Computed values

compound & symmetry & system & functional & remark & result \\
\hline
rhombohedral LaZnSbN & R3m & - & r2SCAN+D3(BJ)-ATM+SOC & - & density of states within about 0.2 eV of the Fermi level 0.383 states/eV per atom; mean Fermi velocity 5.125 10⁵ m/s \\
orthorhombic Ba$_2$Cd$_3$AuGe$_4$ & C222 & - & PBEsol & - & density of states within about 0.2 eV of the Fermi level 0.206 states/eV per atom; shear modulus (Hill average) 30.71 GPa; Young's modulus (Hill average) 78.71 GPa; Poisson's ratio (Hill average) 0.281; longitudinal speed of sound in a polycrystal 3.604 km/s; transverse speed of sound in a polycrystal 1.987 km/s \\
orthorhombic Sc$_4$AsSe$_3$ & Cmmm & - & HSE06 & - & density of states within about 0.2 eV of the Fermi level 0.411 states/eV per atom; shear modulus (Hill average) 51.29 GPa; Young's modulus (Hill average) 128.7 GPa; Poisson's ratio (Hill average) 0.254; longitudinal speed of sound in a polycrystal 5.560 km/s; transverse speed of sound in a polycrystal 3.192 km/s \\
rhombohedral Y$_2$AsTe & R3m & constrained to the Sc$_2$AsTe lattice & r2SCAN & - & density of states within about 0.2 eV of the Fermi level 0.451 states/eV per atom; mean Fermi velocity 4.304 10⁵ m/s; Drude plasma energy (mean over directions) 3.336 eV; Drude plasma energy (in the basal plane) 3.946 eV; Drude plasma energy (along c) 1.495 eV; resistivity times mean free path, ρλ (mean over directions) 21.41 10⁻¹⁶ Ω m² \\
tetragonal NbRh & P4/mmm & biaxial ε$_∥$ = +1.6%, (100) plane & r2SCAN & - & density of states within about 0.2 eV of the Fermi level 0.817 states/eV per atom; mean Fermi velocity 6.202 10⁵ m/s; energy relative to the unstrained cell 10.64 meV/atom; mean in-plane stress, positive in tension 6.737 GPa \\
tetragonal TaAg$_2$Ga$_3$ & P4mm & constrained to the TaAg$_2$Al$_3$ lattice & AM05+SOC & doubtful & density of states within about 0.2 eV of the Fermi level 0.444 states/eV per atom \\
MoCo2 & Immm & - & PBEsol & - & density of states within about 0.2 eV of the Fermi level 1.289 states/eV per atom; mean Fermi velocity 2.787 10⁵ m/s; spin polarisation near the Fermi level -31.90 %; largest spin moment on one atom 0.540 μB \\
hexagonal CaCuP & P6$_3$/mmc & - & PBEsol & - & density of states within about 0.2 eV of the Fermi level 0.152 states/eV per atom \\
tetragonal Zr$_5$Cr & P4/mmm & - & r2SCAN+rVV10 & - & density of states within about 0.2 eV of the Fermi level 1.220 states/eV per atom; spin polarisation near the Fermi level -18.94 %; largest spin moment on one atom 2.811 μB \\
CaMg2Pd3 & P4/mmm & - & PBEsol & doubtful & density of states within about 0.2 eV of the Fermi level 0.367 states/eV per atom \\
orthorhombic MoAl$_2$ & Cmcm & - & LAK & - & density of states within about 0.2 eV of the Fermi level 0.261 states/eV per atom \\
rutile VO$_2$ & P4$_2$/mnm & uniaxial [110] strain of +2%, laterally clamped & LDA & - & density of states within about 0.2 eV of the Fermi level 0.640 states/eV per atom; spin polarisation near the Fermi level 62.05 %; largest spin moment on one atom 0.777 μB \\
Y3Au2Ga & P4/mmm & +1.5% uniaxial strain along [100] & r2SCAN+SOC & - & density of states within about 0.2 eV of the Fermi level 0.522 states/eV per atom; energy relative to the unstrained cell 1.249 meV/atom; uniaxial stress, positive in tension 1.032 GPa \\
cubic LiMgCuSn & F$\bar{4}$3m & constrained to the LiMgPtSn lattice & HSE06 & - & density of states within about 0.2 eV of the Fermi level 0.143 states/eV per atom \\
orthorhombic NbAu & Pmma & - & HSE06 & - & density of states within about 0.2 eV of the Fermi level 0.558 states/eV per atom; mean Fermi velocity 5.219 10⁵ m/s \\
rhombohedral Sc$_4$S & R$\bar{3}$m & at 0.5 GPa & PBEsol & - & density of states within about 0.2 eV of the Fermi level 1.310 states/eV per atom \\
tetragonal CdSn$_4$Te$_5$ & I4 & - & r2SCAN & - & density of states within about 0.2 eV of the Fermi level 0.073 states/eV per atom \\
NiAs-type NiS & - & - & r2SCAN & - & density of states within about 0.2 eV of the Fermi level 0.623 states/eV per atom \\
tetragonal TiAu$_2$ & I4/mmm & uniaxial strain ∥ [100]: +2.4% & LDA & - & density of states within about 0.2 eV of the Fermi level 0.682 states/eV per atom; mean Fermi velocity 1.766 10⁵ m/s; largest spin moment on one atom 0.000 μB; energy relative to the unstrained cell -0.077 meV/atom; uniaxial stress, positive in tension -0.081 GPa \\
rhombohedral BaMgPdCd & R3m & - & optB86b-vdW & - & density of states within about 0.2 eV of the Fermi level 0.602 states/eV per atom; mean Fermi velocity 5.137 10⁵ m/s \\
Hg3SnSeTe3 & P4/mmm & on the lattice of Pb3SnSeTe3 & r2SCAN & - & density of states within about 0.2 eV of the Fermi level 0.501 states/eV per atom \\
monoclinic SnMoS$_4$ & Cm & constrained to the SnMoSe$_4$ lattice & HISS+SOC & - & density of states within about 0.2 eV of the Fermi level 0.212 states/eV per atom \\
Ni2B & I4/mcm & +2% biaxial strain in the (001) plane, other dimensions held & HSE03 & - & density of states within about 0.2 eV of the Fermi level 0.438 states/eV per atom; energy relative to the unstrained cell 13.30 meV/atom; mean in-plane stress, positive in tension 11.73 GPa \\
hexagonal BaNiCuSi & P6$_3$mc & - & MGGAC & - & density of states within about 0.2 eV of the Fermi level 0.526 states/eV per atom \\